KB3S5 (P1); LDA (remark: doubtful); hole effective mass mh* harmonically averaged over directions: 4.551 m₀
PbB2ZrS5O (P1); TASK (remark: doubtful); hole effective mass mh* harmonically averaged over directions: 0.897 m₀
rhombohedral Na3VS3Se (R3m, #160); r2SCAN (remark: doubtful); hole effective mass mh* harmonically averaged over directions: 5.014 m₀
tetragonal Li2ZnSiTe4 (I-42m, #121); HSE06 (remark: doubtful); hole effective mass mh* harmonically averaged over directions: 0.817 m₀